First-principles data

With r2SCAN, we obtain for the (001) surface of Y2Zr2N3 (C2/m) a work function Φ of 3.60 eV. With r2SCAN+rVV10, we obtain for PtAlSn (F-43m, cubic) a density of 9.73 g/cm3, an energy relative to competing phases of 44 meV per atom, a cohesive energy per atom of 5.11 eV atom⁻¹ and a Fermi-level density of states of 0.33 per eV per atom.